DFT results

## HfTaSi$_4$ [P2$_1$/m]
r2SCAN results
near-Fermi-level density of states (DOS, window half-width ≈ 0.4 eV): 0.369 states/eV per atom

## SrLaCuO$_4$ [I4mm], neutral O vacancy defect (next to 1 Cu and 1 La), 35-atom cell
PBEsol results
near-Fermi-level density of states (DOS, window half-width ≈ 0.4 eV): 0.262 states/eV per atom

## TaW [Cmmm], Mo replacing W, 12.5% Mo
LAK results
near-Fermi-level density of states (DOS, window half-width ≈ 0.4 eV): 0.703 states/eV per atom

## Si$_2$CGe [P$\bar{4}$m2]
PBE results
near-Fermi-level density of states (DOS, window half-width ≈ 0.4 eV): 0.195 states/eV per atom

## B1 indium nitride
WC results
near-Fermi-level density of states (DOS, window half-width ≈ 0.4 eV): 0.045 states/eV per atom

## ditungsten carbide [P$\bar{3}$1m], neutral interstitial H atom, 27-atom cell
PBEsol results
near-Fermi-level density of states (DOS, window half-width ≈ 0.4 eV): 0.537 states/eV per atom

## W3Ge2Si4 [I4/mmm], neutral Si vacancy (next to 4 Ge, 1 Si and 5 W), 36-atom cell
r2SCAN results
near-Fermi-level density of states (DOS, window half-width ≈ 0.4 eV): 0.274 states/eV per atom

## NbWGeSi$_3$ [Pm], Sb replacing Si (next to 4 Ge, 3 Nb, 1 Si and 2 W), 1 in 12
r2SCAN results
near-Fermi-level density of states (DOS, window half-width ≈ 0.4 eV): 0.253 states/eV per atom

## Pd2Ni5IrSi8 [Cm]
r2SCAN results
near-Fermi-level density of states (DOS, window half-width ≈ 0.4 eV): 0.278 states/eV per atom
PdNi$_3$Si$_4$–PdIr$_3$Si$_4$ mixing energy (Pm endmembers as reference): -2.49 meV/atom

## Nb2STeSe2, sheet
WC results
near-Fermi-level density of states (DOS, window half-width ≈ 0.4 eV): 0.677 states/eV per atom

## Sn2Ge3Si3 [P1], Ga substituting for Si (site 4 of 6), 1 in 12
r2SCAN results
near-Fermi-level density of states (DOS, window half-width ≈ 0.4 eV): 0.108 states/eV per atom

## MoPt2-type VNi$_2$, Pt replacing Ni, 25% Pt
PBE results
near-Fermi-level density of states (DOS, window half-width ≈ 0.4 eV): 0.795 states/eV per atom

## LaIrSi$_3$ [I4mm], Sr replacing La, 1 in 5
PBE results
near-Fermi-level density of states (DOS, window half-width ≈ 0.4 eV): 0.310 states/eV per atom

## Ti2CN [Pmmn], neutral H interstitial, 32-atom cell
r2SCAN results
near-Fermi-level density of states (DOS, window half-width ≈ 0.4 eV): 0.290 states/eV per atom

## MoReS4 [P-1], P substituting for S (site 3 of 4), 1 in 16
PBE+D3(BJ) results
near-Fermi-level density of states (DOS, window half-width ≈ 0.4 eV): 0.364 states/eV per atom

## NiAs-type PtSn [P63/mmc]
MS2 results
near-Fermi-level density of states (DOS, window half-width ≈ 0.4 eV): 0.389 states/eV per atom

## C54 TiSi2 [Fddd]
LDA results
near-Fermi-level density of states (DOS, window half-width ≈ 0.4 eV): 0.367 states/eV per atom

## TiTaC$_2$ [R$\bar{3}$m], S replacing C, 25% S
PBE results
near-Fermi-level density of states (DOS, window half-width ≈ 0.4 eV): 0.553 states/eV per atom

## ZrMoS$_4$ [P$\bar{6}$m2], vanadium replacing Zr, 1 in 4
LDA results
near-Fermi-level density of states (DOS, window half-width ≈ 0.4 eV): 0.291 states/eV per atom
electron spin polarization in an energy window around E$_F$: 19.51 %
net magnetic moment of the simulation cell (spin only): 1.089 μ_B
maximum site-projected spin moment: 0.622 μ_B

## In$_4$P$_3$N [P$\bar{4}$3m]
PBEsol results
remark: doubtful
near-Fermi-level density of states (DOS, window half-width ≈ 0.4 eV): 0.060 states/eV per atom

## NbSiC$_2$ [P3m1], N replacing C (site 1 of 6), 1 in 18
PBE results
remark: doubtful: the average over energy may be far from the value at the Fermi level itself, and can even change the other way
near-Fermi-level density of states (DOS, window half-width ≈ 0.4 eV): 0.327 states/eV per atom

## ScNb$_2$VB$_4$ [Amm2]
r2SCAN results
near-Fermi-level density of states (DOS, window half-width ≈ 0.4 eV): 0.421 states/eV per atom

## thorium hexaboride [Pm$\bar{3}$m], Zr replacing Th, 1 in 4
r2SCAN results
near-Fermi-level density of states (DOS, window half-width ≈ 0.4 eV): 0.235 states/eV per atom

## ordered Ta$_{0.5}$Nb$_{0.5}$C [P4/mmm], Ti replacing Ta, 25% Ti
PBE results
near-Fermi-level density of states (DOS, window half-width ≈ 0.4 eV): 0.342 states/eV per atom